DFT results

At the r2SCAN meta-GGA level, Co4ScP2 (P42/mnm, no. 136) (remark: With all its spins parallel, the crystal lies 17 meV per spin above this order in r2SCAN, which is far less than in the model. So its spins don't follow the model, and none of these values can be relied on) shows a Neel temperature of 450 K, a mean field temperature of 625 K, a Curie Weiss temperature of 357 K, a magnon bandwidth of 605 meV, a fastest magnon speed of 43 km/s and a slowest magnon speed of 32 km/s.

According to r2SCAN meta-GGA, Zn2TlLiO4 (I-42m, no. 121) has an elastic constant (C11) of 114 GPa, an elastic constant (C12) of 94.4 GPa, an elastic constant (C13) of 90.4 GPa, an elastic constant (C33) of 131 GPa, an elastic constant (C44) of 46.6 GPa and an elastic constant (C66) of 52.0 GPa.

According to r2SCAN meta-GGA, RbEuO2 (R-3m) has a quadrupole coupling size (O) of 0.883 MHz and a highest NQR line (O) of 0.265 MHz.

According to r2SCAN+U, LiCu2BP2O10H2 (C2/c, no. 15) has a mean Bader basin volume (Li) of 3.1 Å³, a mean Bader basin volume (Cu) of 9.6 Å³, a mean Bader basin volume (H) of 2.2 Å³, a mean Bader basin volume (B) of 1.1 Å³, a mean Bader basin volume (P) of 2.8 Å³ and a mean Bader basin volume (O) of 14.0 Å³.

At the r2SCAN meta-GGA level, SnInLa2 (Imma, no. 74) shows a quadrupole coupling size (In) of 275 MHz, a highest NQR line (In) of 43.9 MHz, a field gradient Vzz (Sn) of -14.4 ×10²¹ V/m² and a field gradient's asymmetry (Sn) of 0.50.

At the r2SCAN meta-GGA level, GaNi9Si2 (P4/mmm, no. 123) shows an elastic constant (C11) of 336 GPa, an elastic constant (C12) of 172 GPa, an elastic constant (C13) of 172 GPa, an elastic constant (C33) of 336 GPa, an elastic constant (C44) of 138 GPa and an elastic constant (C66) of 139 GPa.

According to r2SCAN+rVV10, Ba(C2H2O4)(C2O4)·2H2O (C2/c, no. 15) has a mean electron effective mass of 12.00 m_e.

According to r2SCAN meta-GGA, RbPaB2O6 (C2/c, no. 15) has an electrons per atom (filled shells, B 2p) of 1.0, a band centre from the valence band top (filled shells, B 2p) of -3.89 eV, an electrons per atom (filled shells, O 2p) of 4.8 and a band centre from the valence band top (filled shells, O 2p) of -2.31 eV.

According to r2SCAN+rVV10, HgMnSe2 (R-3m) has a resistivity times mean free path along worst axis of 95.9 ×10⁻¹⁶ Ω m² and a spin polarisation of current of 100 %.

According to r2SCAN+rVV10, Pu2HCl8 (P-1, no. 2) has a calculated least direct gap of 0.10 eV and a calculated band gap with spin-orbit coupling of 0.00 eV.

At the r2SCAN meta-GGA level, Cs2K3TlF6 (C2/m) shows an electron mass (along b) of 0.40 m_e and an electron mass (at 19° from the normal to the ab plane) of 44 m_e.

According to r2SCAN meta-GGA, Pt4PdCa5 (P4/mmm, no. 123) has a states at Fermi level with spin-orbit coupling of 0.21 per eV per atom.